Calculated properties

* MgCuAl2 [Cmcm], (001) surface, 3.5 Å film: LDA density of states within about 0.2 eV of the Fermi energy 0.791 states/eV per atom
* (11-20)-oriented In$_{3}$AsSb$_{2}$ surface [P3m1], 9.0 Å film: LDA IP 4.8 eV